DFT results

Task: estimate the r2SCAN meta-GGA result for a neutral Sb-site vacancy (VSb) (site 3 of 3) in In2GaAl3Sb6 (P1) (36-atom cell, from the pure elements) (remark: doubtful).
Answer: energy of formation 3.1 eV

Task: estimate the vdW-DF2 result for a neutral Co-site vacancy (VCo) in Fe2CoGe (P4/mmm) (32-atom cell, from the pure elements) (remark: doubtful: it includes the strain energy of another functional's geometry).
Answer: energy of formation -0.1 eV

Task: estimate the HSE06 hybrid DFT result for a neutral Pt vacancy (next to 8 Pt and 4 Ru) in RuPt6Pd (P4/mmm) (32-atom cell, from the pure elements) (remark: doubtful: it includes the strain energy of another functional's geometry).
Answer: energy of formation 0.8 eV

Q: What does HSE06 hybrid DFT give for the neutral Cs self-interstitial (Cs(i)) in Cs3GeF7 (P4/mbm) (44-atom cell, from the pure elements) (remark: doubtful: it includes the strain energy of another functional's geometry)?
A: The energy of formation is 2.7 eV.

Task: estimate the AM05 result for a neutral interstitial He atom (He(i)) in cubic barium fluoride (Fm-3m) (24-atom cell, Ba-rich) (remark: doubtful: it includes the strain energy of another functional's geometry).
Answer: energy of formation 0.2 eV

Q: What does HSE06 hybrid DFT give for a neutral N-on-C antisite in Mn2RuC6N6 (P-31m) (30-atom cell, from the pure elements)?
A: The energy of formation is 1.4 eV.

Task: estimate the DFT (PBEsol) result for a neutral V-on-Ti antisite in Ti2VAu (P42/mmc) (32-atom cell, from the pure elements).
Answer: energy of formation 0.4 eV

Task: estimate the PET-OMat-S+D3(BJ) (machine-learned potential) result for a neutral Cd-site vacancy (VCd) (site 5 of 7) in Cd7Se6Te (R3m) (42-atom cell, from the pure elements).
Answer: energy of formation 3.0 eV